Computed values

1. MoMn₂Al (space group P4/mmm, no. 123), (1 1 0) facet, 6.2 Å thick layer: vdW-DF-C09 (remark: doubtful) density of states within about 0.2 eV of the Fermi level 0.875 states/eV per atom, spin polarisation near the Fermi level -50.60 %, largest spin moment on one atom 1.949 μB
2. Nb₂MoSe₆ (space group C2/m, no. 12): r2SCAN+D3(BJ) calculated band gap 0.0 eV
3. GdTi₇C₈ (space group P4/mmm, no. 123), far configuration: HSEsol density of states within about 0.4 eV of the Fermi level 0.158 states/eV per atom, spin polarisation near the Fermi level -1.22 %, net spin moment of the cell 14 μB, largest spin moment on one atom 6.864 μB
4. Si₃As₄ (space group P4̄3m, no. 215), tin replacing arsenic (SnAs), 1 out of 16: PET-OMAD-S (machine-learned potential) substitution energy 0.9 eV
5. KBr₂ (space group C2/m, no. 12), (0 1 0) facet, 9.8 Å thick layer: TASK ionization energy 6.6 eV
6. Mg₉In₂Al (space group P4/mmm, no. 123), neutral antisite aluminum on the indium sublattice (AlIn), supercell of 48 atoms: r2SCAN density of states within about 0.4 eV of the Fermi level 0.384 states/eV per atom
7. ZrTiV₂N₄ (space group R3m, no. 160), oxygen replacing nitrogen (O_N) (site 4 of 8), 12.5% O doping: r2SCAN density of states within about 0.4 eV of the Fermi level 0.609 states/eV per atom
8. RuSeTe (space group P21/c), (100) surface, 12.3 Å film: PBEsol (remark: doubtful: this method may have relaxed the cell to another structure than the given one) ionization energy 4.7 eV
9. Zr₂V₃W (space group R3̄m, no. 166): PBEsol elastic constant C33 242.1 GPa, elastic constant C44 37.99 GPa, Poisson's ratio (Hill average) 0.399
10. BaMgBiF (space group P4/nmm, no. 129): PBEsol hole mass (harmonic mean over directions) 0.326 m_e, shear modulus (Hill average) 23.50 GPa, Young's modulus (Hill average) 58.80 GPa, elastic constant C11 84.02 GPa, elastic constant C12 18.05 GPa
11. USbAsO6 (space group Cm), sheet, 2 layers: HLE16 (remark: doubtful) ionization energy 7.0 eV
12. Ta₂HfVC₃ (space group P1, no. 1): r2SCAN volume 12 Å³ per atom